{"compound": "amorphous In-Ga-Zn-O (In:Ga:Zn = 2:1:1)", "system": "In atom (bonded to 6 O; 3.79 Å from the defect) at an O vacancy with one H 2.6 Å away (charge -1; as H on metal; the missing O was bonded to 1 In, 1 Ga and 2 Zn; the metals nearest to the vacant site are Ga at 1.6 Å, In at 1.7 Å, Zn at 2.2 Å, Zn at 2.3 Å and Zn at 3.6 Å)", "method": "r²SCAN", "remark": "such values missed their lab check, which had only other elements; a learned potential made the glass; metals trap two of the electrons, and in HSE06 such forms are almost never as stable as charge +1", "quadrupole coupling C_Q of ¹¹⁵In [MHz]": -160, "field-gradient asymmetry η": 0.71}
{"compound": "amorphous In-Ga-Zn oxide (In:Ga:Zn = 3:1:2)", "system": "In atom (bonded to 6 O; 3.75 Å from the defect) at interstitial H (charge -1; as H on metal; nearest metals Zn at 1.7 Å, In at 1.9 Å, In at 2.2 Å, In at 2.8 Å and In at 3.2 Å)", "method": "HSE06 on r2SCAN geometries", "remark": "such values missed their lab check, which had only other elements; a learned potential made the glass; usually not the lowest form at this charge", "quadrupole coupling C_Q of ¹¹⁵In [MHz]": -215}
{"compound": "amorphous In-Ga-Zn oxide (In:Ga:Zn = 3:1:1)", "system": "In atom (bonded to 6 O; to 5 O without the defect; 2.64 Å from the defect) at interstitial H (charge +1; as a hydroxyl; nearest metals Zn at 2.3 Å, In at 2.6 Å, In at 2.6 Å, In at 2.6 Å and In at 3.0 Å)", "method": "HSE06 on r2SCAN geometries", "remark": "such values missed their lab check, which had only other elements; a learned potential made the glass; the structure isn't a minimum in HSE06; includes a lasting rearrangement of the glass", "quadrupole coupling C_Q of ¹¹⁵In [MHz]": -126}
{"compound": "amorphous In-Ga-Zn-O (In:Ga:Zn = 4:1:1)", "system": "In atom (bonded to 6 O; 3.82 Å from the defect) at an O vacancy holding one H (charge -1; as H on metal; the missing O was bonded to 4 In; nearest metals In at 1.6 Å, In at 2.0 Å, In at 2.3 Å, In at 2.7 Å and In at 3.8 Å)", "method": "LAK on r2SCAN geometries", "remark": "such values missed their lab check, which had only other elements; a learned potential made the glass; it may ionize in a larger cell; metals trap two of the electrons, and in HSE06 such forms are almost never as stable as charge +1; the sign means little, as η is near 1", "quadrupole coupling C_Q of ¹¹⁵In [MHz]": 190}